compound, space group, case, functional, result
mercuric hexafluorosilicate, R-3, with the lattice vectors of HgGeF6, vdW-DF2, calculated minimum direct band gap 2.834 eV
hafnium tin hydride (Hf3SnH), Pm-3m, -, BEEF-vdW, atomic volume 18 Å³ per atom
cesium beryllium bromide (CsBeBr3), Cmc21, -, EV93, "orientationally averaged electronic relative permittivity ε_r,∞ 2.780; n_avg (long-wavelength limit, mean over directions) 1.667"
Mg4N2BrI, R-3m, -, TM, electron band mass 0.19 m_e